First-principles data

NaZn7O8 (Fmm2), close pair
functional: SCAN+rVV10
theoretical max. energy gap near EF: 1.512 eV
theoretical energy of the lowest unoccupied state relative to the highest occupied state: 0.000 eV

YAlSi (P31m), neutral V_Y, 54-atom simulation cell
functional: PBEsol
near-Fermi-level density of states (DOS, window half-width ≈ 0.4 eV): 0.423 states/eV per atom